DFT results

Eu2CN2Br2 (No. 12) was studied in r2SCAN with spin–orbit coupling, where its magnetic anisotropy constant K equals 0.041 MJ/m³ and its magnetocrystalline energy equals 0.020 meV per magnetic atom.

Within r2SCAN with spin–orbit coupling, AlVWO6 (P-31c) is found to have a magnetic anisotropy constant K of 0.017 MJ/m³ and a magnetocrystalline energy of 0.0099 meV per magnetic atom.

FeMoTa4 (No. 123) was studied in r2SCAN with spin–orbit coupling, where its magnetic anisotropy constant K equals 1.72 MJ/m³ and its magnetocrystalline energy equals 1.1 meV per magnetic atom.

Within r2SCAN with spin–orbit coupling, CrS2IO8 (C2/m) is found to have a magnetic anisotropy constant K of 0.030 MJ/m³ and a magnetocrystalline energy of 0.036 meV per magnetic atom.

Within r2SCAN with spin–orbit coupling, Ni12Co3V (No. 123) is found to have a magnetic anisotropy constant K of -0.37 MJ/m³ and a magnetocrystalline energy of -0.039 meV per magnetic atom.

Within r2SCAN with spin–orbit coupling, LuCm(PO4)2 (No. 119) is found to have a magnetic anisotropy constant K of 0.54 MJ/m³ and a magnetocrystalline energy of 0.49 meV per magnetic atom.

Z phase (NbCrN) was studied in r2SCAN with spin–orbit coupling, where its magnetic anisotropy constant K equals 0.11 MJ/m³ and its magnetocrystalline energy equals 0.024 meV per magnetic atom.

ZnCo3Zr2 (No. 166) was studied in r2SCAN with spin–orbit coupling, where its magnetic anisotropy constant K equals -1.89 MJ/m³ and its magnetocrystalline energy equals -0.35 meV per magnetic atom.

Within r2SCAN with spin–orbit coupling, V4InSe8 (No. 216) is found to have a magnetic anisotropy constant K of -0.52 MJ/m³ and a magnetocrystalline energy of -0.23 meV per magnetic atom.

Within r2SCAN with spin–orbit coupling, AlMnFrF6 (No. 74) is found to have a magnetic anisotropy constant K of 0.016 MJ/m³ and a magnetocrystalline energy of 0.014 meV per magnetic atom.

Within r2SCAN with spin–orbit coupling, V2Ir3Pt3 (P-6m2) is found to have a magnetic anisotropy constant K of -0.045 MJ/m³ and a magnetocrystalline energy of -0.032 meV per magnetic atom.

Within r2SCAN with spin–orbit coupling, PtRh3Ni2 (No. 12) is found to have a magnetic anisotropy constant K of 2.30 MJ/m³, a magnetocrystalline energy of 0.23 meV per magnetic atom, a μ₀H_a of 9.2 T, a κ (magnetic hardness) of 2.72 and an upper limit of the energy product of 78 kJ/m³.

AlNi4Fe3 (No. 139) was studied in r2SCAN with spin–orbit coupling, where its magnetic anisotropy constant K equals -0.58 MJ/m³ and its magnetocrystalline energy equals -0.047 meV per magnetic atom.

Within r2SCAN with spin–orbit coupling, NiAs-type FeSb is found to have a magnetic anisotropy constant K of 1.78 MJ/m³.

Within r2SCAN with spin–orbit coupling, Ga2Fe2YB (No. 123) is found to have a magnetic anisotropy constant K of 0.31 MJ/m³ and a magnetocrystalline energy of 0.084 meV per magnetic atom.

CuCrO2 (C2/m) was studied in r2SCAN with spin–orbit coupling, where its magnetic anisotropy constant K equals 0.073 MJ/m³ and its magnetocrystalline energy equals 0.020 meV per magnetic atom.

Within r2SCAN with spin–orbit coupling, YFe4Al8 (I4/mmm) is found to have a magnetic anisotropy constant K of -0.11 MJ/m³ and a magnetocrystalline energy of -0.031 meV per magnetic atom.

YSc2Ni9 (R-3m) was studied in r2SCAN with spin–orbit coupling, where its magnetic anisotropy constant K equals -0.33 MJ/m³ and its magnetocrystalline energy equals -0.036 meV per magnetic atom.

Within r2SCAN with spin–orbit coupling, Pd9RhMg2 (No. 123) is found to have a magnetic anisotropy constant K of 0.047 MJ/m³ and a magnetocrystalline energy of 0.053 meV per magnetic atom.

Within r2SCAN with spin–orbit coupling, GaRhCo2Sc4 (No. 166) is found to have a magnetic anisotropy constant K of 0.18 MJ/m³ and a magnetocrystalline energy of 0.077 meV per magnetic atom.

PdIr4V5 (No. 123) was studied in r2SCAN with spin–orbit coupling, where its magnetic anisotropy constant K equals 0.47 MJ/m³ and its magnetocrystalline energy equals 0.20 meV per magnetic atom.

MnSbSe4 (No. 10) was studied in r2SCAN with spin–orbit coupling, where its magnetic anisotropy constant K equals 0.51 MJ/m³, its magnetocrystalline energy equals 0.46 meV per magnetic atom, its μ₀H_a equals 5.8 T, its κ (magnetic hardness) equals 3.64 and its upper limit of the energy product equals 10 kJ/m³.

GaPtRhMn (No. 47) was studied in r2SCAN with spin–orbit coupling, where its magnetic anisotropy constant K equals 0.0080 MJ/m³ and its magnetocrystalline energy equals 0.0029 meV per magnetic atom.

Cr3TiGe2C2 (No. 156) was studied in r2SCAN with spin–orbit coupling, where its magnetic anisotropy constant K equals -0.11 MJ/m³ and its magnetocrystalline energy equals -0.022 meV per magnetic atom.

Co6YP4 (No. 187) was studied in r2SCAN with spin–orbit coupling, where its magnetic anisotropy constant K equals 0.093 MJ/m³ and its magnetocrystalline energy equals 0.012 meV per magnetic atom.

CuNi6Fe (No. 123) was studied in r2SCAN with spin–orbit coupling, where its magnetic anisotropy constant K equals -0.28 MJ/m³ and its magnetocrystalline energy equals -0.021 meV per magnetic atom.

KGdO2 (R-3m) was studied in r2SCAN with spin–orbit coupling, where its magnetic anisotropy constant K equals 0.058 MJ/m³ and its magnetocrystalline energy equals 0.024 meV per magnetic atom.

AlMnV2 (No. 71) was studied in r2SCAN with spin–orbit coupling, where its magnetic anisotropy constant K equals 0.34 MJ/m³ and its magnetocrystalline energy equals 0.038 meV per magnetic atom.

Within r2SCAN with spin–orbit coupling, Ru2NiZrB (No. 123) is found to have a magnetic anisotropy constant K of 0.029 MJ/m³ and a magnetocrystalline energy of 0.0039 meV per magnetic atom.

ZnNi16Ca2 (No. 160) was studied in r2SCAN with spin–orbit coupling, where its magnetic anisotropy constant K equals 0.59 MJ/m³, its magnetocrystalline energy equals 0.054 meV per magnetic atom, its μ₀H_a equals 3.3 T, its κ (magnetic hardness) equals 1.93 and its upper limit of the energy product equals 39 kJ/m³.

Within r2SCAN with spin–orbit coupling, YGdO2Te (No. 107) is found to have a magnetic anisotropy constant K of 0.0037 MJ/m³ and a magnetocrystalline energy of 0.0022 meV per magnetic atom.

CrCs2Cl5 (No. 123) was studied in r2SCAN with spin–orbit coupling, where its magnetic anisotropy constant K equals -0.0036 MJ/m³ and its magnetocrystalline energy equals -0.0058 meV per magnetic atom.